Computed values

CoPb2I6 [C2/m]
functional: PBEsol+SOC
largest single-site spin moment (m_max): 2.328 Bohr magnetons
highest atom-resolved orbital moment mL in absolute value: 0.267 Bohr magnetons

Cs3NbO2S2 [Imm2]
functional: PET-OMat-S (machine-learned potential)
lowest Γ-point phonon frequency excluding acoustic modes (imaginary reported as negative): 41.85 cm⁻¹

Ge3Si5 [R3m], -1.6% [0001] uniaxial strain
functional: GFN1-xTB (tight binding)
lowest Γ-point phonon frequency excluding acoustic modes (imaginary reported as negative): 51.76 cm⁻¹

TiSiO4 [P2/c]
functional: DFT-r2SCAN
average nearest-neighbor distance at the 6-coordinate Ti site: 1.966 angstrom

TiPtNiZn [I-4m2]
functional: DFT-PBEsol
formation energy from the elements: -0.65 eV/atom

Ga4AlAsP4 [R3m]
functional: DFT-r2SCAN
harmonic average of the effective mass of holes over crystal directions: 0.246 m0

Y5SbP4 [Immm], +6.75% shear deformation between [010] and [001]
functional: DFT-r2SCAN
mean NN distance: 2.842 angstrom
shortest P–neighbor distance in the first coordination shell: 2.801 angstrom
longest P–X distance (X = first-shell neighbor): 2.946 angstrom

Ga4SnSb2Te [I-42m], under 2 GPa
functional: r2SCAN+rVV10+SOC
calculated minimum direct band gap: 0.498 eV

thortveitite-type Co2As2O7
functional: PBEsol+U+SOC
average electron effective mass: 0.34 m0

MgCd2Se2Te [Imm2]
functional: DFT-PBEsol
remark: doubtful
static εr: 9.9

Mo3AsP2 [P-62c]
functional: DFT-PBEsol
near-Fermi-level density of states (DOS, window half-width ≈ 0.4 eV): 0.416 states/eV per atom
Voigt–Reuss–Hill shear modulus: 130.4 GPa
polycrystalline Young's modulus (Hill): 327.9 GPa
maximum zone-centre vibrational frequency of the computational cell: 425.1 cm⁻¹
mixing energy relative to MoP and MoAs in the P-6m2 structure: 19.78 meV atom⁻¹
Poisson's ratio from the Hill-averaged bulk and shear moduli: 0.257

YWN3 [Pmc21]
functional: DFT-r2SCAN
remark: without LO-TO splitting
highest-frequency Γ mode without LO–TO splitting: 945 cm⁻¹